Q: What does ωB97X-D3(BJ) give for gaseous Cr(CO)4(SMe2)⁻ (doublet, anion of: tetracarbonyl(dimethyl sulfide)chromium)?
A: The widest C–Cr–S angle is 172 °.